Simulation summary

single-layer WSSe (Se side down)/Sn (100) interface by r²SCAN+rVV10 with HSE06 band edges (remark: this method failed a lab check: a barrier's change between two contacts, against spectra) => barrier height ΦBn 1.02 eV, barrier height ΦBp 0.910 eV
C15 YPt2 (110) on cubic LaZn (110) by r²SCAN+rVV10 => work of separation 2.97 J m⁻², shortest interfacial contact distance 2.51 Å, contact potential 1.31 eV
tetragonal CoSn2 (100) on tetragonal CuAlSe2 (101) by r²SCAN+rVV10 (remark: this method failed a lab check: work of separation) => work of separation 0.822 J m⁻²
single-layer SnSe2/Ti2CCl2 interface by r²SCAN+rVV10 => unrelaxed work of separation W_sep 0.234 J m⁻², interlayer distance 3.42 Å, WF of the contact 4.63 eV, VL shift on addition of the two-dimensional layer 0.627 eV
Fm-3m TiC(100) on F-43m AlP(110) by r²SCAN+rVV10 (remark: this method failed a lab check: work of separation) => work of separation 1.39 J m⁻²
P21/c Mg3P2O8(011) on P63/mmc WSe2(0001) by r²SCAN+rVV10 => work of separation 0.187 J m⁻², shortest interfacial contact distance 2.79 Å, interface dipole potential 0.175 eV
MAX-phase V2GaC (0001) on fcc Ag (111) by r²SCAN+rVV10 => work of separation 3.54 J m⁻², shortest interfacial contact distance 2.83 Å, contact potential 0.419 eV
GeH on InSe by r²SCAN+rVV10 with HSE06 band edges (remark: this method failed a lab check: barrier for holes) => band offset VBM(InSe) − VBM(GeH) -1.35 eV